First-principles data

RbMgCsF4 [I4mm], on the lattice of RbMgTlF4 / PBEsol / calculated band gap 6.5 eV
AlIn5P6 [P-4m2] / TPSSh / calculated band gap 1.6 eV
CsGeSe3 [P-1], on the lattice of CsSnSe3 / TASK / calculated band gap 1.8 eV
TaAsO5 [P4/nmm], -2.4% [110] uniaxial strain / optPBE-vdW / calculated band gap 3.5 eV
MgSc2Zr [P4mm] / r2SCAN-L / calculated band gap 0.0 eV
Ir2Rh [I4/mmm] / HSEsol / calculated band gap 0.0 eV
Y2AuCu [P4/mmm] / r2SCAN+D3(BJ)-ATM / calculated band gap 0.0 eV
Ge3Si [Pmma], -1.5% (010) biaxial strain / HSE06 / calculated band gap 0.7 eV